Simulation summary

Within DFT (r2SCAN), SrCuSeF in P4/nmm is found to have a G of 29 GPa and an elastic modulus of 75 GPa.

Within DFT (r2SCAN), the Ca-In-Bi compound CaIn2Bi2 in P63/mmc (remark: only rough, in a semimetal) is found to have an intermediate-to-maximum principal plasma frequency ratio of 0.80.

Within DFT (r2SCAN), MgSiSbP in I212121 is found to have a calculated Eg of 1.07 eV.

Within DFT (r2SCAN), the Nb-Mo compound NbMo7 in Fm-3m is found to have a magnetization M of 0.00 μB/atom.